First-principles data

substitutional nitrogen (N_O) with additional hydrogen near the a-HfO2/a-InGa3Zn2O8 heterointerface, 2.3 Å into the a-InGa3Zn2O8 from interface 1 by HISS (remark: one site in one model; includes a wider rearrangement of the stack; its depth differs with its charge; the passivant doesn't stay bonded at the defect; not checked against measurements) => energy change on passivation, atoms exchanged with H2 molecules, Fermi level at midgap of amorphous InGa3Zn2O8 (negative if exothermic) -1.70 eV
amorphous ZnSnO3, reaction Zn-O + HF → Zn-F + H-O of one molecule with one Zn-O bond, at one 2.09 Å bond picked as typical, with the attacked Zn bonded to 5 O, and the leaving O to 2 Sn and 1 Zn at angles of 97° and 122° to the bond by r²SCAN+rVV10 (remark: a learned potential made the glass) => calculated band gap Eg at Γ of the pristine host (no molecule present) 1.24 eV